According to BEEF-vdW, AgZn2GaS2Se2 (space group Cm) has an E_form of -0.6 eV atom⁻¹.
At the PET-OMAD-S (machine-learned potential) level, Nb4W3 (space group Cm) shows an E_form of 0.0 eV atom⁻¹.
According to r²SCAN+SOC, the (010) surface plane of IrGaGe2 (space group Cmcm) (slab thickness = 12.8 Å) has a surface energy σ of 0.9 J m-2.
At the SevenNet-0 (machine-learned potential) level, Si substituting for Li in ferroelectric LiNbO3 (space group R3c) (1 in 8) shows a substitutional energy of 1.4 eV.
At the r²SCAN+D3(BJ)-ATM level, KGaPo2 (space group I4/mcm) shows a direction-averaged hole mass m_h (harmonic mean) of 0.501 m_0.
At the PET-MAD-S 1.6 (machine-learned potential) level, ScPd2Sn (space group P6_3/mmc) shows a K_0 of 114 GPa.
According to r²SCAN+rVV10, Ga3Al3As4Sb2 (space group P3m1) has a computed largest E_g near the Fermi energy of 0.228 eV and a computed HOMO-LUMO gap of 0.228 eV.
At the r²SCAN level, the (100) surface of CoGe2 (space group C2/m) (3.6 Å film) shows a surface energy σ of 1.1 J m-2.